| formula | space group | functional | result |
|---|---|---|---|
| ZnCrO4 | C2/m, #12 | r²SCAN | average volume per atom 12.2 Å^3/atom |
| Rb2KNpCl6 | P21/c, #14 | r²SCAN+U | enthalpy of formation -2.34 eV atom⁻¹ |
| BaMg4Mn6O15 | Im-3m, #229 | HSE06 | calculated spin-resolved band gap (one channel) 4.88 eV |
| Rb3CeY2Te6 | C2/m, #12 | r²SCAN+rVV10 | density of states effective mass for electrons 12 mₑ; conduction-band effective DOS at room temperature 1e+21 per cm³; energy offset of the next same-spin conduction band 0.00 eV; energy of the opposite-spin conduction band minimum above the CBM 0.06 eV; hole density-of-states effective mass 19 mₑ; effective density of states in the valence band at room temperature 2e+21 per cm³ |
| CaMg4Cu2 | Cmmm, #65 | r²SCAN | hyperbolic spectral bandwidth Δ(ħω) 0.00 eV; mean interband ε″ (800–2500 nm) 33 |
| Sr2Au6Si3 | P-62m, #189 | r²SCAN | elastic stiffness C11 140 GPa; elastic stiffness C12 74.2 GPa; elastic stiffness C13 48.9 GPa; elastic stiffness C33 128 GPa; elastic stiffness C44 16.6 GPa |
| Ba4GeSb | C2/c | r²SCAN | shortest Ba–Ge bond length 3.37 Å; shortest Ba–Sb bond length 3.61 Å |
| Mg4Pd2InGa | P-6m2 | r²SCAN | density of states at the Fermi energy 0.31 per eV per atom |
| BeInCl3 | C2/m, #12 | r²SCAN + spin-orbit coupling | spin-orbit-induced spin splitting in the valence band 0.00 meV; spin-splitting parameter α of the valence band 0.00 eV Å; spin splitting ΔCB 0.00 meV; k-linear conduction-band spin-splitting coefficient 0.00 eV Å |
| SrMgPt | Pnma | r²SCAN | elastic stiffness C11 98.7 GPa; elastic stiffness C12 41.4 GPa; elastic stiffness C13 34.9 GPa; elastic stiffness C22 88.8 GPa; elastic stiffness C23 49.2 GPa; elastic stiffness C33 74.1 GPa |
| Au2AlBi | R-3m, #166 | r²SCAN | shear modulus of elasticity 27.7 GPa; elastic modulus 75.7 GPa; Poisson's ratio σ 0.36; calculated density 12.2 g/cm^3; bulk modulus 92.0 GPa; universal elastic anisotropy (AU) 1.5 |
| LaMg11Rh | C2/m, #12 | r²SCAN | elastic stiffness C46 0.7 GPa |